With r2SCAN+rVV10, we obtain for H2 adsorbed on Cu(100), with half a layer of Cl in fourfold hollows (c(2×2)) (cell footprint 1.01 nm²) a μ_cell(after adsorption) − μ_cell(before adsorption), positive for the positive end outward of 0.00 e Å, an adsorption-induced work function change of 0.00 eV, a shift in the adsorption energy due to zero-point vibrations of 0.03 eV and a harmonic adsorption entropy at 250 °C and 1 bar of -49 J/(mol K).